Computed values

With r²SCAN, we obtain for the (100) surface of Ag5F3Br2 (C2/m) (20.6 Å film) an ionization potential (IP) of 5.78 eV. With r²SCAN, we obtain for BaTaRhO6 (11-20) (P312, no. 149) (film 10.5 angstroms in thickness) an ionization potential (IP) of 6.10 eV. Calculations on Sc2InN3 (010) (Pmmn, no. 59) (film 9.1 angstroms in thickness) with r²SCAN+SOC yield an ionization potential (IP) of 4.03 eV. Calculations on CaCO3 (001) (P-1, no. 2) (film 6.2 angstroms in thickness) with r²SCAN yield an ionization potential (IP) of 6.20 eV. With r²SCAN, we obtain for Ca3SiO4Br2 (010) (P-1, no. 2) (film 14.6 angstroms in thickness) an ionization potential (IP) of 6.18 eV. With GGA-PBEsol, we obtain for In2GaAl2As5 (100) (C2, no. 5) (film 9.2 angstroms in thickness) an ionization potential (IP) of 4.71 eV. Calculations on PbSnO3 (11-20) (R-3, no. 148) (film 5.5 angstroms in thickness) with DFT-LDA yield an ionization potential (IP) of 6.45 eV. Calculations on the (11-20) surface of SrRuNiO6 (P312) (7.5 Å film) with GGA-PBEsol yield an ionization potential (IP) of 6.09 eV.